When the nitrogen–fluorine complex (N_O–F_O) in cubic yttrium oxide (charge +1, spin 1/2, about C1 symmetry, nucleus: N with 4 Y at 2.31 to 2.48 Å, part of the defect and with the most spin) is calculated with r2SCAN on HSE06 geometries, the quadrupole coupling eQVzz/h of ¹⁴N is 6.31 MHz and the net spin on the atom (in its Voronoi cell) is 0.843 electrons.